Relaxed structures from a DFT study of F on N's site at the perfect basal screw dislocation in GaN (P63mc)

They can include metastable forms and reference structures, such as a clean host or a free molecule. Learned potentials proposed many of the starting structures, and made any amorphous part.

The defect in the perfect supercell (FGa288N287), relaxed in r2SCAN:
576
Lattice="16.5425 -15.5511 0 16.5425 15.5511 0 0 0 12.7345" pbc="T T T"
N 18.376 -13.6 0
Ga 14.705 -12.949 0.009
N 14.704 -10.993 0.001
Ga 12.867 -10.364 0.004
Ga 18.381 -10.356 0.002
N 12.866 -8.41 0.002
N 18.383 -8.406 0
N 23.897 -8.415 0.001
Ga 9.192 -7.778 0
Ga 14.705 -7.774 0.003
Ga 20.221 -7.77 0.001
N 14.704 -5.82 0.001
N 20.221 -5.818 0.001
N 25.737 -5.823 0.003
Ga 12.866 -5.184 0
Ga 18.382 -5.182 0.002
Ga 23.899 -5.184 0.003
N 18.382 -3.23 0.001
N 23.902 -3.231 0.004
N 29.432 -3.223 0.011
Ga 14.703 -2.594 0
Ga 20.222 -2.594 0.002
Ga 25.741 -2.593 0.006
N 14.702 -0.641 0
N 20.22 -0.641 0.002
N 25.74 -0.64 0.008
Ga 7.342 -0.003 0
Ga 18.382 -0.005 0.001
Ga 23.902 -0.004 0.004
Ga 29.46 0.004 0.036
N 18.382 1.948 0
N 23.9 1.949 0.003
N 29.414 1.958 0.01
Ga 3.686 2.604 0.002
Ga 14.702 2.584 -0.001
Ga 20.221 2.583 0
Ga 25.738 2.589 0.006
N 9.19 4.542 -0.001
N 14.703 4.537 0
N 25.736 4.542 0.003
Ga 7.353 5.183 0
Ga 12.863 5.175 -0.001
Ga 23.898 5.177 0.001
N 12.864 7.127 0.001
Ga 9.193 7.775 0.001
Ga 12.872 10.372 0.002
Ga 14.729 12.991 0.024
N 31.319 -0.605 0.091
F 17.369 14.347 0.78
Ga 17.477 12.592 1.54
N 15.612 -13.535 1.606
Ga 17.46 -12.947 1.618
N 11.949 -11.003 1.597
N 17.467 -10.99 1.589
Ga 15.624 -10.365 1.596
Ga 21.14 -10.359 1.593
N 10.109 -8.415 1.592
N 15.624 -8.409 1.595
N 21.14 -8.408 1.591
Ga 11.947 -7.774 1.593
Ga 17.462 -7.773 1.595
Ga 22.979 -7.774 1.593
N 6.435 -5.828 1.588
N 11.946 -5.821 1.591
N 17.463 -5.819 1.593
N 22.98 -5.821 1.594
Ga 10.108 -5.185 1.59
Ga 15.624 -5.183 1.593
Ga 21.141 -5.183 1.594
Ga 26.657 -5.185 1.595
N 4.585 -3.237 1.585
N 10.106 -3.232 1.589
N 15.624 -3.23 1.591
N 21.142 -3.23 1.594
N 26.661 -3.232 1.597
Ga 6.424 -2.593 1.585
Ga 11.944 -2.594 1.59
Ga 17.462 -2.594 1.593
Ga 22.981 -2.593 1.595
Ga 28.5 -2.59 1.6
N 6.403 -0.639 1.586
N 11.942 -0.641 1.59
N 17.462 -0.641 1.592
N 22.98 -0.641 1.595
N 28.498 -0.638 1.605
Ga 4.554 0.003 1.599
Ga 10.103 -0.003 1.589
Ga 15.623 -0.005 1.591
Ga 21.141 -0.005 1.594
Ga 26.661 -0.001 1.598
N 10.106 1.95 1.589
N 15.623 1.948 1.591
N 21.141 1.949 1.593
N 4.587 1.956 1.591
N 26.657 1.953 1.598
Ga 6.428 2.59 1.589
Ga 11.944 2.586 1.59
Ga 17.462 2.584 1.591
Ga 22.98 2.585 1.594
Ga 28.495 2.593 1.601
N 6.433 4.544 1.59
N 11.945 4.538 1.591
N 17.462 4.538 1.59
N 22.981 4.537 1.593
Ga 10.108 5.181 1.591
Ga 15.623 5.173 1.591
Ga 21.143 5.168 1.593
Ga 26.654 5.182 1.595
N 10.11 7.134 1.593
N 15.622 7.128 1.591
N 21.145 7.119 1.592
Ga 11.948 7.771 1.592
Ga 17.463 7.755 1.589
Ga 22.98 7.769 1.59
N 11.953 9.726 1.592
N 17.465 9.721 1.581
Ga 15.593 10.307 1.595
Ga 21.14 10.356 1.586
N 15.606 12.263 1.607
Ga 32.306 0.061 1.76
Ga 1.613 0.061 3.111
N 18.388 -13.517 3.217
Ga 14.698 -12.938 3.205
N 14.703 -10.987 3.196
N 20.227 -10.987 3.184
Ga 12.864 -10.361 3.19
Ga 18.383 -10.365 3.188
N 12.865 -8.408 3.186
N 18.382 -8.408 3.186
N 23.896 -8.415 3.184
Ga 9.191 -7.777 3.184
Ga 14.704 -7.772 3.186
Ga 20.22 -7.773 3.185
N 9.189 -5.823 3.182
N 14.704 -5.819 3.184
N 20.221 -5.82 3.185
N 25.737 -5.824 3.186
Ga 7.352 -5.185 3.179
Ga 12.866 -5.183 3.183
Ga 18.383 -5.183 3.185
Ga 23.899 -5.184 3.186
N 7.345 -3.232 3.175
N 12.865 -3.23 3.182
N 18.383 -3.23 3.184
N 23.9 -3.231 3.187
N 29.413 -3.238 3.192
Ga 3.654 -2.564 3.166
Ga 9.184 -2.593 3.179
Ga 14.704 -2.594 3.183
Ga 20.222 -2.594 3.186
Ga 25.739 -2.593 3.188
N 31.224 -0.652 3.234
N 3.565 -0.617 3.151
N 9.177 -0.64 3.178
N 14.702 -0.641 3.183
N 20.221 -0.641 3.186
N 25.737 -0.64 3.19
Ga 7.335 -0.002 3.175
Ga 12.863 -0.004 3.182
Ga 18.382 -0.005 3.184
Ga 23.899 -0.004 3.188
Ga 29.406 0.001 3.2
N 12.864 1.949 3.182
N 18.382 1.948 3.183
N 23.898 1.949 3.187
N 7.347 1.952 3.179
N 29.408 1.956 3.196
Ga 3.674 2.608 3.191
Ga 9.186 2.589 3.18
Ga 14.703 2.585 3.183
Ga 20.221 2.583 3.185
Ga 25.736 2.59 3.188
N 9.189 4.542 3.183
N 14.703 4.538 3.183
N 20.22 4.536 3.184
N 25.735 4.543 3.187
Ga 7.351 5.182 3.183
Ga 12.863 5.175 3.183
Ga 18.382 5.172 3.183
Ga 23.897 5.179 3.185
N 12.862 7.127 3.185
N 18.383 7.127 3.182
N 23.896 7.133 3.183
Ga 9.192 7.773 3.185
Ga 14.7 7.754 3.19
Ga 20.226 7.756 3.181
N 14.698 9.704 3.197
N 20.226 9.71 3.178
Ga 18.392 10.317 3.199
Ga 12.864 10.362 3.19
N 18.376 12.291 3.182
Ga 14.707 12.955 3.2
Ga 4.542 0.003 4.737
N 15.62 -13.593 4.791
Ga 17.456 -12.932 4.794
N 11.947 -11.004 4.782
N 17.456 -10.98 4.787
Ga 15.62 -10.352 4.786
Ga 21.141 -10.36 4.777
N 10.11 -8.414 4.776
N 15.622 -8.401 4.78
N 21.141 -8.407 4.778
Ga 11.947 -7.774 4.778
Ga 17.463 -7.771 4.778
Ga 22.979 -7.774 4.777
N 6.431 -5.824 4.77
N 11.946 -5.821 4.775
N 17.463 -5.818 4.777
N 22.98 -5.821 4.778
Ga 10.108 -5.184 4.773
Ga 15.624 -5.183 4.776
Ga 21.141 -5.183 4.777
Ga 26.653 -5.186 4.78
N 4.58 -3.226 4.753
N 10.106 -3.231 4.769
N 15.624 -3.23 4.775
N 21.142 -3.231 4.777
N 26.655 -3.233 4.781
Ga 6.42 -2.589 4.763
Ga 11.944 -2.593 4.772
Ga 17.463 -2.594 4.776
Ga 22.981 -2.594 4.779
Ga 28.493 -2.592 4.784
N 0.899 -0.641 4.821
N 6.399 -0.636 4.757
N 11.941 -0.64 4.772
N 17.462 -0.641 4.776
N 22.98 -0.641 4.78
N 28.483 -0.64 4.793
Ga 10.102 -0.002 4.768
Ga 15.623 -0.004 4.775
Ga 21.141 -0.005 4.778
Ga 26.65 -0.001 4.785
Ga 32.155 -0.003 4.814
N 15.623 1.949 4.775
N 21.14 1.948 4.777
N 4.593 1.956 4.773
N 10.106 1.95 4.771
N 26.651 1.952 4.782
Ga 6.428 2.59 4.772
Ga 11.944 2.587 4.774
Ga 17.462 2.584 4.775
Ga 22.979 2.586 4.778
Ga 28.489 2.593 4.785
N 6.434 4.545 4.775
N 11.945 4.54 4.776
N 17.462 4.537 4.774
N 22.978 4.54 4.776
Ga 10.108 5.18 4.775
Ga 15.623 5.171 4.777
Ga 21.141 5.174 4.776
Ga 26.652 5.183 4.779
N 10.109 7.133 4.777
N 15.623 7.123 4.779
N 21.141 7.127 4.774
Ga 11.947 7.77 4.778
Ga 17.46 7.756 4.777
Ga 22.977 7.772 4.773
N 11.947 9.723 4.781
N 17.459 9.709 4.777
Ga 15.623 10.358 4.78
Ga 21.137 10.369 4.767
N 15.623 12.308 4.786
Ga 17.451 12.973 4.773
Ga 7.338 -0.002 6.348
N 18.381 -13.588 6.375
Ga 14.702 -12.957 6.379
N 14.703 -11.002 6.375
N 20.22 -10.999 6.367
Ga 12.866 -10.366 6.373
Ga 18.382 -10.355 6.372
N 12.866 -8.412 6.369
N 18.384 -8.403 6.372
N 23.897 -8.414 6.369
Ga 9.191 -7.777 6.367
Ga 14.704 -7.77 6.371
Ga 20.222 -7.77 6.37
N 9.189 -5.823 6.364
N 14.704 -5.817 6.369
N 20.222 -5.818 6.37
N 25.736 -5.824 6.372
Ga 7.351 -5.185 6.36
Ga 12.866 -5.183 6.367
Ga 18.383 -5.182 6.369
Ga 23.898 -5.184 6.37
N 7.346 -3.231 6.353
N 12.865 -3.23 6.364
N 18.383 -3.23 6.369
N 23.899 -3.232 6.372
N 29.41 -3.235 6.376
Ga 3.671 -2.59 6.353
Ga 9.185 -2.593 6.359
Ga 14.704 -2.593 6.366
Ga 20.222 -2.594 6.37
Ga 25.738 -2.593 6.374
N 3.672 -0.638 6.356
N 9.18 -0.64 6.358
N 14.702 -0.641 6.366
N 20.221 -0.641 6.37
N 25.734 -0.641 6.378
N 31.233 -0.643 6.401
Ga 1.837 0.008 6.356
Ga 12.863 -0.004 6.364
Ga 18.382 -0.005 6.368
Ga 23.897 -0.003 6.373
Ga 29.402 -0.001 6.384
N 12.864 1.949 6.365
N 18.382 1.947 6.367
N 23.897 1.95 6.371
N 7.35 1.951 6.362
N 29.407 1.954 6.378
Ga 3.675 2.597 6.363
Ga 9.188 2.589 6.363
Ga 14.703 2.585 6.367
Ga 20.221 2.584 6.368
Ga 25.734 2.59 6.374
N 9.19 4.542 6.367
N 14.703 4.537 6.368
N 20.221 4.537 6.367
N 25.734 4.543 6.371
Ga 7.353 5.183 6.366
Ga 12.865 5.178 6.367
Ga 18.383 5.172 6.367
Ga 23.897 5.18 6.368
N 12.866 7.131 6.369
N 18.384 7.125 6.365
N 23.896 7.134 6.364
Ga 9.192 7.774 6.369
Ga 14.704 7.768 6.37
Ga 20.221 7.768 6.363
N 14.705 9.721 6.371
N 20.22 9.722 6.357
Ga 12.867 10.364 6.372
Ga 18.382 10.361 6.362
N 18.381 12.311 6.352
Ga 14.704 12.957 6.379
N 4.597 -3.236 7.941
Ga 6.434 -2.595 7.947
N 0.915 -0.644 7.934
N 6.437 -0.642 7.948
Ga 4.604 0.001 7.936
Ga 10.104 -0.003 7.95
N 17.462 9.717 7.949
Ga 21.14 10.361 7.949
Ga 17.464 12.956 7.944
N 15.625 -13.596 7.97
Ga 17.46 -12.948 7.959
N 11.948 -11.006 7.965
N 17.462 -10.996 7.963
Ga 15.622 -10.362 7.965
Ga 21.14 -10.364 7.958
N 10.11 -8.415 7.958
N 15.624 -8.409 7.962
N 21.141 -8.411 7.961
Ga 11.948 -7.776 7.961
Ga 17.462 -7.77 7.962
Ga 22.979 -7.775 7.96
N 6.435 -5.827 7.952
N 11.947 -5.822 7.958
N 17.462 -5.818 7.961
N 22.979 -5.822 7.962
Ga 10.11 -5.185 7.955
Ga 15.624 -5.182 7.96
Ga 21.142 -5.182 7.962
Ga 26.655 -5.185 7.963
N 10.107 -3.232 7.951
N 15.623 -3.229 7.959
N 21.142 -3.23 7.962
N 26.657 -3.232 7.966
Ga 11.945 -2.593 7.955
Ga 17.463 -2.593 7.96
Ga 22.981 -2.594 7.964
Ga 28.495 -2.593 7.97
N 11.943 -0.641 7.955
N 17.461 -0.641 7.96
N 22.981 -0.641 7.966
N 28.491 -0.64 7.979
Ga 15.622 -0.005 7.958
Ga 21.142 -0.005 7.962
Ga 26.655 -0.002 7.971
Ga 32.165 -0.001 7.979
N 15.622 1.947 7.958
N 21.141 1.947 7.96
N 4.597 1.955 7.954
N 10.107 1.95 7.955
N 26.653 1.952 7.965
Ga 6.434 2.592 7.954
Ga 11.945 2.588 7.957
Ga 17.461 2.583 7.958
Ga 22.979 2.586 7.962
Ga 28.491 2.592 7.969
N 6.435 4.545 7.958
N 11.946 4.541 7.959
N 17.46 4.535 7.956
N 22.978 4.54 7.96
Ga 10.109 5.181 7.958
Ga 15.623 5.175 7.959
Ga 21.141 5.176 7.957
Ga 26.653 5.182 7.962
N 10.11 7.134 7.961
N 15.624 7.129 7.96
N 21.141 7.129 7.953
Ga 11.948 7.772 7.961
Ga 17.462 7.765 7.954
Ga 22.978 7.77 7.956
N 11.95 9.725 7.964
Ga 15.625 10.363 7.961
N 15.627 12.316 7.968
N 18.386 -13.588 9.547
Ga 9.193 -7.779 9.55
N 9.193 -5.825 9.547
Ga 7.357 -5.189 9.542
N 7.355 -3.235 9.538
N 12.864 -3.23 9.548
Ga 3.681 -2.598 9.532
Ga 9.192 -2.595 9.544
N 3.688 -0.641 9.528
N 9.192 -0.642 9.545
Ga 1.851 0.01 9.479
Ga 7.358 -0.002 9.537
Ga 12.862 -0.004 9.548
N 12.863 1.948 9.549
N 7.351 1.951 9.547
Ga 3.68 2.598 9.545
Ga 9.19 2.59 9.548
Ga 14.702 2.583 9.549
N 14.702 4.536 9.548
N 20.221 4.534 9.548
Ga 7.353 5.183 9.55
Ga 18.383 5.168 9.546
N 18.386 7.119 9.541
N 23.898 7.131 9.547
Ga 20.222 7.762 9.545
N 20.222 9.716 9.541
Ga 18.384 10.354 9.535
N 18.389 12.307 9.529
Ga 14.705 -12.959 9.56
N 14.706 -11.004 9.556
N 20.222 -11.002 9.55
Ga 12.867 -10.367 9.556
Ga 18.384 -10.361 9.551
N 12.867 -8.413 9.553
N 18.383 -8.409 9.553
N 23.897 -8.415 9.552
Ga 14.704 -7.772 9.553
Ga 20.221 -7.772 9.552
N 14.704 -5.819 9.552
N 20.221 -5.82 9.553
N 25.737 -5.823 9.556
Ga 12.865 -5.184 9.55
Ga 18.383 -5.182 9.552
Ga 23.899 -5.184 9.554
N 18.383 -3.229 9.552
N 23.902 -3.231 9.556
N 29.418 -3.232 9.561
Ga 14.703 -2.593 9.55
Ga 20.222 -2.593 9.553
Ga 25.741 -2.592 9.56
N 14.701 -0.641 9.55
N 20.221 -0.641 9.554
N 25.743 -0.64 9.566
N 31.254 -0.638 9.581
Ga 18.382 -0.005 9.552
Ga 23.903 -0.004 9.559
Ga 29.416 -0.001 9.57
N 18.382 1.947 9.55
N 23.899 1.949 9.554
N 29.411 1.953 9.56
Ga 20.221 2.582 9.551
Ga 25.737 2.588 9.558
N 9.19 4.543 9.55
N 25.735 4.542 9.554
Ga 12.866 5.179 9.55
Ga 23.898 5.178 9.551
N 12.867 7.133 9.552
Ga 9.193 7.775 9.553
Ga 14.705 7.77 9.55
N 14.708 9.725 9.554
Ga 12.87 10.367 9.555
Ga 14.714 12.96 9.565
N 0.939 -0.637 11.038
Ga 17.453 -12.943 11.131
N 11.949 -11.006 11.148
N 17.464 -10.998 11.144
Ga 15.622 -10.359 11.146
Ga 21.14 -10.363 11.141
N 10.11 -8.416 11.143
N 15.625 -8.407 11.144
N 21.14 -8.411 11.144
Ga 11.948 -7.775 11.144
Ga 17.463 -7.77 11.144
Ga 22.979 -7.774 11.144
N 6.442 -5.831 11.135
N 11.947 -5.822 11.142
N 17.463 -5.818 11.144
N 22.979 -5.822 11.145
Ga 10.109 -5.186 11.14
Ga 15.623 -5.183 11.144
Ga 21.141 -5.182 11.145
Ga 26.657 -5.183 11.147
N 4.607 -3.243 11.121
N 10.106 -3.232 11.139
N 15.623 -3.23 11.142
N 21.142 -3.23 11.145
Ga 6.441 -2.6 11.131
Ga 11.945 -2.594 11.141
Ga 17.462 -2.594 11.144
Ga 22.981 -2.593 11.147
N 6.444 -0.646 11.131
N 11.943 -0.641 11.141
N 17.461 -0.641 11.143
N 22.98 -0.641 11.148
Ga 4.622 -0.005 11.111
Ga 10.104 -0.003 11.14
Ga 15.622 -0.005 11.142
Ga 21.142 -0.005 11.145
N 4.593 1.949 11.141
N 10.106 1.95 11.141
N 15.622 1.948 11.142
N 21.141 1.948 11.144
N 26.657 1.951 11.149
Ga 6.434 2.592 11.139
Ga 11.945 2.587 11.141
Ga 17.462 2.583 11.142
Ga 22.98 2.585 11.146
N 6.434 4.544 11.142
N 11.946 4.54 11.141
N 17.462 4.536 11.14
N 22.981 4.537 11.143
Ga 10.109 5.181 11.142
Ga 15.621 5.167 11.14
Ga 21.143 5.168 11.138
Ga 26.654 5.181 11.146
N 10.111 7.135 11.144
N 15.62 7.118 11.139
N 21.146 7.12 11.132
Ga 17.458 7.743 11.127
Ga 11.948 7.774 11.144
Ga 22.981 7.767 11.138
N 11.952 9.728 11.147
N 17.455 9.689 11.112
Ga 15.629 10.364 11.145
Ga 21.149 10.352 11.128
Ga 17.481 12.947 11.123
N 15.627 -13.594 11.153
N 26.664 -3.23 11.151
Ga 28.505 -2.587 11.157
N 28.516 -0.635 11.173
Ga 26.671 -0.002 11.158
Ga 32.179 0 11.177
Ga 28.495 2.59 11.153
N 15.639 12.323 11.161
Ga 1.936 0.052 12.514
N 20.219 -11.001 12.733
N 9.191 -5.824 12.732
Ga 7.353 -5.189 12.73
N 7.348 -3.234 12.73
N 12.865 -3.231 12.733
Ga 3.686 -2.628 12.713
Ga 9.187 -2.594 12.731
N 3.687 -0.662 12.707
N 9.182 -0.641 12.733
Ga 12.863 -0.004 12.733
N 12.864 1.949 12.733
N 7.348 1.95 12.732
Ga 9.187 2.589 12.732
N 20.221 4.537 12.733
Ga 18.382 5.171 12.732
N 18.384 7.127 12.728
N 23.897 7.131 12.733
Ga 20.236 7.741 12.729
Ga 14.701 7.755 12.728
N 14.701 9.706 12.725
N 20.252 9.686 12.723
Ga 18.412 10.265 12.684
N 18.43 12.194 12.665
